formula; case; functional; remark; result
amorphous In-Ga-Zn oxide (In:Ga:Zn = 1:2:1); "Ga atom (neighbours O at 1.97, 1.99, 2.00 and 2.00 Å; H at 1.57 Å; nearest metal Ga at 2.99 Å; 1.57 Å from the defect) at interstitial H (charge -1; as H on metal; nearest metals Ga at 1.6 Å, Ga at 2.7 Å, Ga at 2.9 Å, Zn at 3.2 Å and Zn at 3.4 Å)"; r2SCAN ΔSCF; "not checked against measurements; a learned potential made the glass; usually not the lowest form at this charge; without the cell's charged background, about 0.2 eV higher per unit of positive charge"; core-level Ga 2p binding-energy shift (relative to its element's mean in the defect-free film) -0.06 eV
gaseous Ca(C13H25N2)2 (C13H25N2 has SMILES CC(=CC(C)=NC(C)(C)C)[N-]C(C)(C)C); from the crystal structure (P21/c, Z = 4, primitive cell), Sr-analogue packing assumed (hypothetical); rev-vdW-DF2; -; "dipole moment 0.23 D; mean Ca-N bond length 2.341 Å; mean Ca-C bond length 2.848 Å"
a-InGaZnO4 terminated by OH at an areal density of 6.9 nm⁻²; "band of the bend of OH bonded to Ga (the lower in wavenumber of 2 such; one mode per cell) at the reacting site before the step O-H* + SiMe3(NMe2) → O-SiMe3* + HNMe2, cell area 1.2 nm²"; rev-vdW-DF2; "not checked against measurements; one small patch, and a learned potential made the glass"; infrared intensity (per cell, field normal to the surface) 11 km/mol
In-Zn-O in the amorphous phase (In:Zn at. ratio 1:2); "In atom (bonded to 5 O and 1 H; to 6 O without the defect; 2.33 Å from the defect) at an O vacancy with one H 2.9 Å away (charge -1; as H on metal; the missing O was bonded to 1 In and 3 Zn; the metals nearest to the vacant site are Zn at 1.5 Å, Zn at 1.6 Å, Zn at 1.9 Å, In at 2.7 Å and In at 2.9 Å)"; r2SCAN; "not checked against measurements; a learned potential made the glass; metals trap two of the electrons, and in HSE06 such forms are almost never as stable as charge +1; without the cell's charged background, about 0.2 eV higher per unit of positive charge; with the core hole its sign may differ"; "initial-state In 1s binding-energy shift (relative to its element's mean in the defect-free film) -0.08 eV; initial-state In 1s binding-energy shift (relative to the same atom without the defect) 0.27 eV"